Computed values

Task: estimate the HSE06 on r2SCAN geometries result for an O atom (bonded to 3 In and 1 Zn; 3.00 Å from the defect) at interstitial H (charge -1; as a hydroxyl; nearest metals Zn at 2.4 Å, Zn at 2.5 Å, Ga at 2.9 Å, Ga at 3.2 Å and In at 3.3 Å) in amorphous multicomponent oxide with In, Ga and Zn cations in a mole ratio of 3:1:2 (remark: such values missed their lab check; a learned potential made the glass; it may ionize in a larger cell; metals trap two of the electrons, and in HSE06 such forms are almost never as stable as charge +1; includes a lasting rearrangement of the glass).
Answer: electric quadrupole coupling constant C_Q of the O-17 nucleus -2.77 MHz

Task: estimate the transition-state theory with Eckart tunneling on ωB97M-V//ωB97X-D3(BJ) result for the gas-phase protolysis MoO2F2 + HN(CH3)2 → MoO2(N(CH3)2)F + HF (remark: this method missed its lab check on rates).
Answer: log10 k$_{HPL}$ at 100 °C (k in cm³/molecule/s) -18.5, log10 k$_{HPL}$ at 200 °C (k in cm³/molecule/s) -17.7, log10 k$_{HPL}$ at 300 °C (k in cm³/molecule/s) -17.1 and log10 k$_{HPL}$ at 400 °C (k in cm³/molecule/s) -16.7